DFT results

Calculations on GaIrZr4 (I422) with r2SCAN meta-GGA yield an ε″ (interband, 0.5 eV) of 133, an ε″ (interband, 0.75 eV) of 85, an ε″ (interband, 1 eV) of 57, an ε″ (interband, 1.25 eV) of 40, an ε″ (interband, 1.5 eV) of 26 and an ε″ (interband, 2 eV) of 18. With r2SCAN meta-GGA, we obtain for YMgO (Cmce) an ε″ (interband, 0.5 eV) of 54, an ε″ (interband, 0.75 eV) of 73, an ε″ (interband, 1 eV) of 44, an ε″ (interband, 1.25 eV) of 15, an ε″ (interband, 1.5 eV) of 7.6 and an ε″ (interband, 2 eV) of 5.0. Calculations on Cu4LaSi2 (Cmmm) with r2SCAN meta-GGA yield an ε″ (interband, 3 eV) of 11 and an ε″ (interband, 5 eV) of 7.9. Calculations on DyRuB2 (Pnma) with r2SCAN meta-GGA yield an ε″ (interband, 0.5 eV) of 42, an ε″ (interband, 0.75 eV) of 23, an ε″ (interband, 1 eV) of 18, an ε″ (interband, 1.25 eV) of 19, an ε″ (interband, 1.5 eV) of 24 and an ε″ (interband, 2 eV) of 23. Calculations on GaRu4Ti3 (R-3m) with r2SCAN meta-GGA yield an ε″ (interband, 3 eV) of 30 and an ε″ (interband, 5 eV) of 14. Calculations on HfTiW (Imma) with r2SCAN meta-GGA yield an ε″ (interband, 3 eV) of 20 and an ε″ (interband, 5 eV) of 9.0. Calculations on Nb4SnC2Se (P-6m2) with r2SCAN meta-GGA yield an ε″ (interband, 3 eV) of 11 and an ε″ (interband, 5 eV) of 11. With r2SCAN meta-GGA, we obtain for Au2InGa (C2/m) an ε″ (interband, 0.5 eV) of 51, an ε″ (interband, 0.75 eV) of 63, an ε″ (interband, 1 eV) of 29, an ε″ (interband, 1.25 eV) of 30, an ε″ (interband, 1.5 eV) of 43 and an ε″ (interband, 2 eV) of 21. With r2SCAN meta-GGA, we obtain for GaSnSr (P6_3/mmc) an ε″ (interband, 0.5 eV) of 2.9, an ε″ (interband, 0.75 eV) of 4.6, an ε″ (interband, 1 eV) of 8.1, an ε″ (interband, 1.25 eV) of 21, an ε″ (interband, 1.5 eV) of 27 and an ε″ (interband, 2 eV) of 22. Calculations on Au2CsHg2Rb (P-3m1) with r2SCAN meta-GGA yield an ε″ (interband, 0.5 eV) of 11, an ε″ (interband, 0.75 eV) of 2.7, an ε″ (interband, 1 eV) of 1.4, an ε″ (interband, 1.25 eV) of 0.95, an ε″ (interband, 1.5 eV) of 0.89 and an ε″ (interband, 2 eV) of 2.6. Calculations on GaGeTe3Tl (Cmcm) with r2SCAN+rVV10 yield an ε″ (interband, 3 eV) of 26 and an ε″ (interband, 5 eV) of 7.4. With r2SCAN meta-GGA, we obtain for InLa2 (Cmcm) an ε″ (interband, 3 eV) of 10 and an ε″ (interband, 5 eV) of 6.8. Calculations on LaO2SbY (I4mm) with r2SCAN meta-GGA yield an ε″ (interband, 0.5 eV) of 0.22, an ε″ (interband, 0.75 eV) of 0.06, an ε″ (interband, 1 eV) of 0.02, an ε″ (interband, 1.25 eV) of 0.18, an ε″ (interband, 1.5 eV) of 0.43 and an ε″ (interband, 2 eV) of 0.31. Calculations on CuAgIn (Ima2) with r2SCAN meta-GGA yield an ε″ (interband, 0.5 eV) of 22, an ε″ (interband, 0.75 eV) of 69, an ε″ (interband, 1 eV) of 58, an ε″ (interband, 1.25 eV) of 50, an ε″ (interband, 1.5 eV) of 48 and an ε″ (interband, 2 eV) of 25. Calculations on Ga4HfTi2 (I4/mmm) with r2SCAN meta-GGA yield an ε″ (interband, 0.5 eV) of 45, an ε″ (interband, 0.75 eV) of 21, an ε″ (interband, 1 eV) of 19, an ε″ (interband, 1.25 eV) of 18, an ε″ (interband, 1.5 eV) of 20 and an ε″ (interband, 2 eV) of 20. Calculations on CrW3 (Fm-3m) with r2SCAN meta-GGA yield an ε″ (interband, 3 eV) of 25 and an ε″ (interband, 5 eV) of 21. With r2SCAN meta-GGA, we obtain for Al15Ga4Zn (P4/mmm) an ε″ (interband, 0.5 eV) of 199, an ε″ (interband, 0.75 eV) of 81, an ε″ (interband, 1 eV) of 32, an ε″ (interband, 1.25 eV) of 19, an ε″ (interband, 1.5 eV) of 27 and an ε″ (interband, 2 eV) of 28. With r2SCAN meta-GGA, we obtain for B2Ca3GaNi6 (R-3m) an ε″ (interband, 0.5 eV) of 68, an ε″ (interband, 0.75 eV) of 46, an ε″ (interband, 1 eV) of 35, an ε″ (interband, 1.25 eV) of 30, an ε″ (interband, 1.5 eV) of 19 and an ε″ (interband, 2 eV) of 12. Calculations on Ag3AuLa2Zn4 (P-4m2) with r2SCAN meta-GGA yield an ε″ (interband, 3 eV) of 4.6 and an ε″ (interband, 5 eV) of 6.6. Calculations on Ni8Si2As (C2/m) with r2SCAN meta-GGA yield an ε″ (interband, 0.5 eV) of 67, an ε″ (interband, 0.75 eV) of 44, an ε″ (interband, 1 eV) of 35, an ε″ (interband, 1.25 eV) of 28, an ε″ (interband, 1.5 eV) of 23 and an ε″ (interband, 2 eV) of 16. With r2SCAN meta-GGA, we obtain for CaPd6Ti (P4/mmm) an ε″ (interband, 3 eV) of 20 and an ε″ (interband, 5 eV) of 6.8. With r2SCAN meta-GGA, we obtain for Al3Ni2Tm (P6/mmm) an ε″ (interband, 3 eV) of 12 and an ε″ (interband, 5 eV) of 8.4. Calculations on Ba2In2Sn5 (P4/mmm) with r2SCAN meta-GGA yield an ε″ (interband, 3 eV) of 12 and an ε″ (interband, 5 eV) of 4.3. Calculations on F12K3Zn4 (Im-3m) with r2SCAN meta-GGA yield an ε″ (interband, 3 eV) of 0.00 and an ε″ (interband, 5 eV) of 0.00.